DFT results

hydroxylated α-Al2O3(1-102), with 4.1 terminal OH and 4.1 bridging OH per nm², surface O atom (bonded to 2 H and Al; donating an H bond to Cl; 0.2 Å above the adsorbate-free surface's top heavy atom) beside intact adsorbed HfCl4, coverage 0.82 per nm² / r2SCAN+rVV10 (remark: a bond of the surface opens) / O-H bond length (min) 0.97 Å / length of the longest oxygen–hydrogen bond 0.98 Å / O–Al bond length 1.91 Å / H···Cl hydrogen-bond length (as donor) 2.27 Å